First-principles data

At the r²SCAN level, a Zn atom (bonded to 4 O; 2.44 Å from the defect) at interstitial H (charge +1; as a hydroxyl; nearest metals Zn at 2.4 Å, Ga at 2.6 Å, Zn at 2.6 Å, Zn at 2.7 Å and In at 2.8 Å) in a-In–Ga–Zn–O with cation ratio In:Ga:Zn = 5:1:6 (remark: not checked against measurements; a learned potential made the glass; without the cell's charged background, about 0.2 eV higher per unit of positive charge; with the core hole its sign may differ) shows an initial-state contribution to the Zn 1s binding energy shift from the average over Zn atoms in the defect-free film of 0.01 eV and a Zn 1s binding energy shift without final-state effects, relative to the same atom in the absence of the defect of 0.32 eV. At the r²SCAN level, a Zn atom (bonded to 4 O; 2.66 Å from the defect) at an O vacancy with one H 2.7 Å away (charge -1; as H on metal; the missing O was bonded to 1 In, 1 Ga and 1 Zn; the metals nearest to the vacant site are In at 1.3 Å, Ga at 1.6 Å, Zn at 2.7 Å, In at 3.1 Å and Ga at 3.4 Å) in non-crystalline InGaZnO4 formed by cooling at 270 kelvin per picosecond (remark: not checked against measurements; a learned potential made the glass; metals trap two of the electrons, and in HSE06 such forms are almost never as stable as charge +1; without the cell's charged background, about 0.2 eV higher per unit of positive charge; with the core hole its sign may differ) shows an initial-state contribution to the Zn 1s binding energy shift from the average over Zn atoms in the defect-free film of 0.28 eV and a Zn 1s binding energy shift without final-state effects, relative to the same atom in the absence of the defect of 0.41 eV. According to r²SCAN, a Zn atom (bonded to 4 O and 1 H; to 5 O without the defect; 1.97 Å from the defect) at an O vacancy holding one H (charge +1; as H on metal; the missing O was bonded to 1 In and 3 Zn; nearest metals Zn at 1.7 Å, In at 1.9 Å, Zn at 2.2 Å, Zn at 2.7 Å and In at 3.3 Å) in indium zinc oxide (amorphous, 1 In per 2 Zn) (remark: not checked against measurements; a learned potential made the glass; without the cell's charged background, about 0.2 eV higher per unit of positive charge; with the core hole its sign may differ) has an initial-state contribution to the Zn 1s binding energy shift from the average over Zn atoms in the defect-free film of 0.53 eV and a Zn 1s binding energy shift without final-state effects, relative to the same atom in the absence of the defect of 0.38 eV. At the r²SCAN level, a Zn atom (bonded to 4 O; 3.55 Å from the defect) at an O vacancy with one H 2.5 Å away (charge -1; as H on metal; the missing O was bonded to 2 Ga and 2 Zn; the metals nearest to the vacant site are Zn at 1.6 Å, Ga at 2.1 Å, Ga at 2.2 Å, Zn at 2.4 Å and Ga at 3.6 Å) in gallium zinc oxide (amorphous, 2 Ga per 1 Zn) (remark: not checked against measurements; a learned potential made the glass; metals trap two of the electrons; without the cell's charged background, about 0.2 eV higher per unit of positive charge; with the core hole its sign may differ) shows an initial-state contribution to the Zn 1s binding energy shift from the average over Zn atoms in the defect-free film of -0.19 eV and a Zn 1s binding energy shift without final-state effects, relative to the same atom in the absence of the defect of 0.01 eV. At the r²SCAN level, a Zn atom (neighbours O at 1.88, 1.91, 2.01 and 2.31 Å; nearest metal Ga at 2.89 Å; 2.7 Å from the defect) at interstitial H (charge +1; as a hydroxyl; nearest metals Ga at 2.4 Å, Ga at 2.4 Å, Ga at 2.6 Å, Zn at 2.7 Å and Zn at 3.1 Å) in gallium zinc oxide (amorphous, 5 Ga per 1 Zn) (remark: not checked against measurements; a learned potential made the glass; without the cell's charged background, about 0.2 eV higher per unit of positive charge; with the core hole its sign may differ) shows an initial-state contribution to the Zn 1s binding energy shift from the average over Zn atoms in the defect-free film of 0.88 eV and a Zn 1s binding energy shift without final-state effects, relative to the same atom in the absence of the defect of 0.98 eV. According to r²SCAN, a Zn atom (bonded to 4 O; 3.28 Å from the defect) at interstitial H (charge -1; as H on metal; nearest metals In at 1.8 Å, Ga at 1.9 Å, Ga at 2.7 Å, Ga at 3.2 Å and In at 3.2 Å) in amorphous In-Ga-Zn oxide (In:Ga:Zn = 2:1:1) (remark: not checked against measurements; a learned potential made the glass; the structure isn't a minimum in HSE06; usually not the lowest form at this charge; includes a lasting rearrangement of the glass; without the cell's charged background, about 0.2 eV higher per unit of positive charge; with the core hole its sign may differ) has an initial-state contribution to the Zn 1s binding energy shift from the average over Zn atoms in the defect-free film of 0.26 eV and a Zn 1s binding energy shift without final-state effects, relative to the same atom in the absence of the defect of -0.30 eV. At the r²SCAN level, a Zn atom (bonded to 4 O; 3.54 Å from the defect) at an O vacancy (charge 0; the missing O was bonded to 4 Zn; nearest metals Zn at 1.6 Å, Zn at 1.8 Å, Zn at 1.9 Å, Zn at 2.6 Å and Ga at 3.5 Å) in amorphous In-Ga-Zn oxide (In:Ga:Zn = 1:3:6) (remark: not checked against measurements; a learned potential made the glass; with the core hole its sign may differ) shows an initial-state contribution to the Zn 1s binding energy shift from the average over Zn atoms in the defect-free film of -0.41 eV and a Zn 1s binding energy shift without final-state effects, relative to the same atom in the absence of the defect of 0.01 eV. According to r²SCAN, a Zn atom (bonded to 3 O; to 4 O without the defect; 1.60 Å from the defect) at an O vacancy (charge 0; the missing O was bonded to 1 Ga and 2 Zn; nearest metals Zn at 1.6 Å, Ga at 1.6 Å, Zn at 2.1 Å, Zn at 3.3 Å and Ga at 3.3 Å) in a-In–Ga–Zn–O with cation ratio In:Ga:Zn = 1:1:2 (remark: not checked against measurements; a learned potential made the glass; includes a lasting rearrangement of the glass; with the core hole its sign may differ) has an initial-state contribution to the Zn 1s binding energy shift from the average over Zn atoms in the defect-free film of 0.49 eV and a Zn 1s binding energy shift without final-state effects, relative to the same atom in the absence of the defect of 0.94 eV. At the r²SCAN level, a Zn atom (bonded to 4 O; 4.00 Å from the defect) at an O vacancy (charge 0; the missing O was bonded to 2 In and 1 Zn; nearest metals In at 2.0 Å, In at 2.1 Å, Zn at 2.6 Å, Zn at 2.8 Å and Zn at 3.4 Å) in amorphous In-Zn oxide (In:Zn = 1:3) (remark: not checked against measurements; a learned potential made the glass; it may ionize in a larger cell; with the core hole its sign may differ) shows an initial-state contribution to the Zn 1s binding energy shift from the average over Zn atoms in the defect-free film of -0.03 eV and a Zn 1s binding energy shift without final-state effects, relative to the same atom in the absence of the defect of 0.04 eV. According to r²SCAN, a Zn atom (bonded to 4 O; 3.95 Å from the defect) at an O vacancy (charge +2; the missing O was bonded to 1 In, 1 Ga and 2 Zn; nearest metals Zn at 2.1 Å, Zn at 2.3 Å, In at 2.4 Å, Ga at 2.4 Å and Zn at 3.3 Å) in a-In–Ga–Zn–O with cation ratio In:Ga:Zn = 2:1:3 (remark: not checked against measurements; a learned potential made the glass; without the cell's charged background, about 0.2 eV higher per unit of positive charge; with the core hole its sign may differ) has an initial-state contribution to the Zn 1s binding energy shift from the average over Zn atoms in the defect-free film of -0.27 eV and a Zn 1s binding energy shift without final-state effects, relative to the same atom in the absence of the defect of -0.04 eV. At the r²SCAN level, a Zn atom (bonded to 4 O; 3.19 Å from the defect) at an O vacancy (charge +2; the missing O was bonded to 2 In and 1 Zn; nearest metals Zn at 2.3 Å, In at 2.3 Å, In at 2.5 Å, Zn at 3.0 Å and Zn at 3.1 Å) in indium zinc oxide (amorphous, 5 In per 1 Zn) (remark: not checked against measurements; a learned potential made the glass; without the cell's charged background, about 0.2 eV higher per unit of positive charge; with the core hole its sign may differ) shows an initial-state contribution to the Zn 1s binding energy shift from the average over Zn atoms in the defect-free film of -0.22 eV and a Zn 1s binding energy shift without final-state effects, relative to the same atom in the absence of the defect of 0.04 eV. At the r²SCAN level, a Zn atom (bonded to 4 O; 2.78 Å from the defect) at interstitial H (charge -1; as H on metal; nearest metals Zn at 1.6 Å, Zn at 2.2 Å, Zn at 2.4 Å, Zn at 2.8 Å and Ga at 2.8 Å) in gallium zinc oxide (amorphous, 1 Ga per 1 Zn) (remark: not checked against measurements; a learned potential made the glass; usually not the lowest form at this charge; includes a lasting rearrangement of the glass; without the cell's charged background, about 0.2 eV higher per unit of positive charge; with the core hole its sign may differ) shows an initial-state contribution to the Zn 1s binding energy shift from the average over Zn atoms in the defect-free film of 0.17 eV and a Zn 1s binding energy shift without final-state effects, relative to the same atom in the absence of the defect of -0.28 eV.